DFT results

Formula; System; Theory; Remark; Computed energy band gap (counting any defect levels) [eV]
m-phase HfO₂ (P21/c) containing yttrium at 6.25% and phosphorus at 6.25% of all cations; zero external stress, random alloy modelled by one Hf₂₈Y₂P₂O₆₄ SQS; DFT-LDA; not checked against measurements; 3.8
layered hexagonal (held flat) AlN with Mg on 12.5% of the cation sites and Hf on 12.5% of the cation sites, with the dopants confined to every second basal plane; no external stress, supercell composition Al₃₆Mg₆Hf₆N₄₈; DFT (r2SCAN); the same calculation in HSE06 missed its lab check; 2.0